First-principles data

tetragonal La2Pt2CuAuZn4 in P-4m2 (+2.25% [110] uniaxial strain, lateral dimensions fixed) was studied in r²SCAN, where its density of states within about 0.2 eV of the Fermi level equals 0.541 states/eV per atom, its energy relative to the unstrained cell equals 2.827 meV/atom and its uniaxial stress, positive in tension equals 2.215 GPa.